First-principles data

According to HSE06, a Pd interstitial (Pd(i)) in zincblende GaSb (space group F-43m) (remark: a lower state may be missing; a further charge may be stable; this method missed its lab check) has a single stable charge state of the dopant of 0.00 e. At the HSE06 level, a Bi substitutional on As (Bi(As)) in luzonite-type AlAs4Ga3 (ordered phase of the alloy) shows a single stable charge state of the dopant of 0.00 e. At the HSE06 level, an Er substitutional on Al (Er(Al)) in Al3As4In (space group P-43m) (ordered phase of the alloy) shows a single stable charge state of the dopant of 0.00 e. At the HSE06 level, interstitial Pd in 2H-MoSe2 (space group P63/mmc) (remark: a lower state may be missing; a further charge may be stable; this method missed its lab check) shows a single stable charge state of the dopant of 0.00 e. According to DD-RSH-CAM, Sc on Al's site in Al4Sb3As (space group P-43m) (an ordered alloy) has a single stable charge state of the dopant of 0.00 e. At the HSE06 level, Er on Sb's site in BiSbTe3 (space group P2/m) (an ordered alloy) (remark: this method missed its lab check) shows a single stable charge state of the dopant of 0.00 e.